First-principles data

| Formula | Space group | System | Method | Remark | Computed energy band gap [eV] |
|---|---|---|---|---|---|
| MoFeGa | I4mm | +2.4% uniaxial strain along [001] | DFT (r2SCAN) | doubtful | 0.00 |
| Sn2GeMgO4 | - | sheet | HSE06@PBE | - | 3.32 |